Simulation summary

orthorhombic tridymite (SiO2) [C2221, no. 20], biaxially strained by +0.75% in the (001) plane by Vashishta (force field) → energy relative to the unstrained cell 0.331 meV/atom, mean in-plane stress, positive in tension 0.489 GPa
InVSe4 [Pmn21], +1.6% biaxial strain in the (001) plane, other dimensions held by PBE+D3(BJ) (remark: doubtful: the average over energy may be far from the value at the Fermi level itself, and can even change the other way) → density of states within about 0.4 eV of the Fermi level 0.593 states/eV per atom
Ga3B3N5P [P-6m2, no. 187] by rev-vdW-DF2 → formation energy 0.1 eV/atom
ilmenite-type ZnGeO3 [R-3, no. 148] by rigid-ion Morse (force field) → volume 10 Å³/atom